| crystal | space group | case | functional | remark | result | experiment |
|---|---|---|---|---|---|---|
| C15 ZrCr<sub>2</sub> | #227 | - | r2SCAN | - | unit-cell edge length a 7.092 Å | a = 7.193 Å (MgCu2 type) |
| MgAu<sub>6</sub> | #123 | substitutional Ag on the Au site (8-fold site), site fraction 1/24 | r2SCAN | - | unit-cell edge length a 4.006 Å; lattice parameter c 8.184 Å; mean dopant-site bond length (CN = 8) 2.822 Å; relative change in volume per atom 0.011 % | - |
| ZrICl | #12 | substitutional Br on the Cl site, 5.56% Br substitution | r2SCAN+D3(BJ) | - | unit-cell edge length a 14.88 Å; lattice parameter b 3.577 Å; lattice parameter c 6.401 Å; mean dopant-site bond length (CN = 3) 2.811 Å; relative change in volume per atom 0.412 % | - |
| Mo<sub>4</sub>GaSe<sub>8</sub> | #119 | - | r2SCAN | doubtful: the cell's symmetry or starting geometry may have kept it from a lower structure | unit-cell edge length a 7.244 Å; lattice parameter c 10.25 Å | - |
| LaRh<sub>6</sub>Sn<sub>4</sub> | #187 | substitutional In on the Sn site (9-fold site), site fraction 1/12 | r2SCAN | - | unit-cell edge length a 7.580 Å; lattice parameter c 4.082 Å; mean dopant-site bond length (CN = 9) 2.675 Å; relative change in volume per atom 0.071 % | - |
| Pd6AuZn2 | Fmmm | - | r2SCAN | - | unit-cell edge length a 4.080 Å; lattice parameter b 10.66 Å; lattice parameter c 12.29 Å; D<sub>calc</sub> 12.01 g/cm^3; average nearest-neighbour interatomic distance 2.659 Å; smallest interatomic separation 2.646 Å | - |
| CaNi4AsP2 | P4/mmm | - | r2SCAN | - | unit-cell edge length a 3.895 Å; lattice parameter c 7.267 Å | - |
| Zn7Al | I4/mmm | - | r2SCAN | - | unit-cell edge length a 3.879 Å; lattice parameter c 15.51 Å; D<sub>calc</sub> 6.899 g/cm^3; average nearest-neighbour interatomic distance 2.729 Å; smallest interatomic separation 2.725 Å | - |